Computed values

[G0W0 from r2SCAN + r2SCAN relaxation energies] monoclinic gallium sesquioxide, tungsten on the gallium site (W_Ga), 4i lattice site, nearest-neighbour shell of 6 O atoms, mean separation 2.00 Å (remark: spin-orbit coupling matters here, and is left out; less sure for a partly filled d or f shell; an unsure finite-size correction; the host's gap may be too narrow; not converged with the cell's size; not checked against measurements): transition level above valence band (+3/+2) = 2.06 eV
[r2SCAN with a full core hole] amorphous In-Ga-Zn oxide (In:Ga:Zn = 3:1:2), O atom (neighbours Zn at 1.95 Å (which has 4 O), Zn at 2.00 Å (5 O), In at 2.08 Å (5 O), Zn at 2.39 Å (5 O)), defect-free, quenched sample 1, 1 eV broadening, energy scale calibrated to ZnO's measured peak (remark: such values missed their lab check; a learned potential made the glass): onset of the O K-edge absorption (where the cross-section reaches 0.25 Mb) = 531.33 eV, centroid of the O K-edge absorption (over 528 to 548 eV) = 538.46 eV, peak energy of the O K-edge absorption (1st of 3 peaks) = 535.1 eV, peak energy of the O K-edge absorption (2nd of 3 peaks) = 537.4 eV, peak energy of the O K-edge absorption (3rd of 3 peaks) = 541.5 eV
[r2SCAN on r2SCAN+rVV10 geometries] adsorbate-free Ru(0001), C atom (bonded to 2 H and 2 C, and to Ru of the surface) of intact adsorbed 3-hexyne, at a coverage of 0.99/nm²: Bader charge of C (ground state) = 0.05 e, Bader charge of C (with the core hole, counting its charge) = -1.07 e, adsorbate's gain of Bader electrons with the core hole (which overstates the charge transfer) = 0.63
[r2SCAN-D4/SMD//B3LYP-D4] the aqueous oxidation of the Ge-H bond of GeH3-H by peracetic acid, 3 further explicit waters, etchant at 1 mol/L, one-step oxidation (remark: this method missed its lab check; B3LYP-D4 and ωB97M-V disagree, so the saddle may be misplaced; ωB97M-V's barriers for Ge and SiGe are far above those from measured etch rates): Gibbs energy barrier at 25 °C (largest rise from the reactants or any minimum reached first) = 71.7 kJ/mol, log10 of the Eyring rate per bond in s⁻¹ (25 °C, 1 mol/L of etchant) = 0.2
[r2SCAN+rVV10] a shorted capacitor of tetragonal (P4mm) KNbO3 (001) between Pt(001) electrodes, 17 cation planes thick, ending in NbO2, fcc Pt strained to fit the film, abrupt single-domain model (remark: not checked against measurements; sensitive to the k-mesh; carriers spilled into the film in r2SCAN+rVV10, so barriers and fields reflect a pinned band edge, not the interface): out-of-plane electric field in the film (negative if it opposes the polarization) = -1.6 MV/cm
[PBEsol] CaF2-type cobalt disilicide, missing cobalt atom (v_Co) (remark: not checked against measurements): relaxation volume = -4.4 Å³, slope of the formation energy with tensile biaxial strain in the (001) plane = 41 meV/%, slope of the formation energy with tensile strain under uniaxial stress along [100] = 13 meV/%
[r²SCAN] InGaZnO4 with an amorphous structure, H atom (neighbours Ga at 1.56 Å (which has 3 O); nearest O at 2.45 and 2.49 Å) at an O vacancy holding two H (charge +1; as one H on metal and a hydroxyl; the missing O was bonded to 1 In and 2 Ga; nearest metals Ga at 2.0 Å, Ga at 2.2 Å, In at 2.3 Å, Zn at 2.9 Å and Zn at 3.0 Å) (remark: not checked against measurements; a learned potential made the glass; it may ionize in a larger cell; this form is never the stable one in HSE06): isotropic ¹H hyperfine coupling = 32.8 MHz, principal ¹H hyperfine value (smallest in size) = 28.9 MHz, principal ¹H hyperfine value (middle in size) = 29.9 MHz, principal ¹H hyperfine value (largest in size) = 39.5 MHz
[LDA] scandium- and vanadium-doped TiO2 anatase (1 Sc and 1 V in place of titanium in 16 formula units), lowest-energy configuration found, zero stress, space group P1, axes of the ideal anatase cell with a ≤ b (remark: the same calculation in PBEsol on the r2SCAN+rVV10 structure missed its lab check): optical permittivity along a = 6.82, optical permittivity along b = 6.66, optical permittivity along c = 6.25
[PBEsol (partly with r2SCAN force constants) + T-matrix and Boltzmann transport] C [Fd-3m], O on C's site, charge -1, 1 unpaired electron, no free-carrier scattering, 1e20 defects/cm³ (remark: the same calculation in r2SCAN missed its lab check on dopants that give free carriers; leaves out scattering by the defect's spin or reorientation; rough, as its spin state depends on the k-points): mean phonon-defect scattering rate from the mass change alone (4 THz) = 0.0051 ns⁻¹, mean phonon-defect scattering rate from the mass change alone (6 THz) = 0.028 ns⁻¹, mean phonon-defect scattering rate from the mass change alone (8 THz) = 0.097 ns⁻¹, mean phonon-defect scattering rate from the mass change alone (12 THz) = 0.71 ns⁻¹, mean phonon-defect scattering rate from the mass change alone (16 THz) = 4.5 ns⁻¹, mean phonon-defect scattering rate from the mass change alone (24 THz) = 9.6 ns⁻¹
[r²SCAN] non-crystalline In–Ga–Zn oxide with [In]:[Ga]:[Zn] = 3:2:1, Ga atom (bonded to 5 O and 1 H; to 6 O without the defect; 1.98 Å from the defect) at an O vacancy holding one H (charge -1; as H on metal; the missing O was bonded to 3 In and 1 Ga; nearest metals Ga at 2.0 Å, In at 2.3 Å, In at 2.3 Å, In at 2.8 Å and Zn at 3.5 Å) (remark: not checked against measurements; a learned potential made the glass; it may ionize in a larger cell; metals trap two of the electrons, and in HSE06 such forms are almost never as stable as charge +1; includes a lasting rearrangement of the glass; without the cell's charged background, about 0.2 eV higher per unit of positive charge; with the core hole its sign may differ): initial-state Ga 1s binding-energy shift (relative to its element's mean in the defect-free film) = -0.08 eV, initial-state Ga 1s binding-energy shift (relative to the same atom without the defect) = 0.19 eV
[HSE06] β-trisilicon tetranitride, hydrogen interstitial defect next to phosphorus on the silicon site (H_i–P_Si), charge +1, spin 1/2, about C1 symmetry, nucleus: Si with 4 N at 1.72 to 1.78 Å, 2.7 Å from the atom with the most spin, mean of 2 alike (remark: this charge is never the stable one): net spin on the atom (in its Voronoi cell) = -0.001 electrons
[DD-r2SCAN] monoclinic hafnium(IV) oxide [P21/c, monoclinic], sulfur on the oxygen site (S_O), 3-fold Hf-coordinated O site, mean distance 2.08 Å, total magnetic moment 0 μB for q = +6 and 1 μB for q = +5, metastable configuration for q = +6 (remark: it has rearranged away from the named sites; the same atoms are lower as another defect; one charge is never the lowest (negative U); an unsure charge correction; one vibration describes it poorly; the host also self-traps holes; such barriers missed their lab check, and real ones can be far lower): classical capture barrier from the configuration-coordinate curves (hole capture at charge +5) = 0.23 eV, Marcus capture barrier (hole capture at charge +5) = 0.13 eV
[HSE06] hafnon (hafnium(IV) silicate), boron on the silicon site (B_Si), ground-state configuration in each charge state (remark: the supercell may bias an open shell's anisotropy; not checked against measurements): lowest principal value of the elastic dipole (positive if it expands the crystal) (charge 0) = -14.0 eV, middle principal value of the elastic dipole (positive if it expands the crystal) (charge 0) = -9.7 eV, highest principal value of the elastic dipole (positive if it expands the crystal) (charge 0) = -3.3 eV
[DD-RSH-CAM] normal spinel magnesium aluminium oxide, arsenic on the aluminum site (As_Al) (remark: the host's gap may be too wide): transition level above valence band (+2/0) = 5.40 eV, transition level below conduction band (+2/0) = 3.83 eV, transition level above valence band (0/-2) = 7.36 eV, transition level below conduction band (0/-2) = 1.87 eV
[r²SCAN] F-43m InAs host with sulfur incorporated at 3.12% of the arsenic lattice positions (5.6×10²⁰ cm⁻³), neutral impurity under periodic boundary conditions, site-symmetry group -43m, cell constrained to the undoped r2SCAN+rVV10 lattice (remark: not checked against measurements): mean nearest-neighbor distance of S = 2.658 Å, displacement of S from the lattice site = 0.00 Å, mean nearest-neighbor distance of the replaced atom in the undoped host = 2.634 Å
[optB88-vdW//rev-vdW-DF2] bond scission in adsorbed CH2CHC yielding CHCHC* + H* on the Ni/Si termination of NiSi(010) (Miller indices for b < a < c) (remark: the same calculation in rev-vdW-DF2 missed its lab check): activation barrier from the adsorbed reactant = 1.36 eV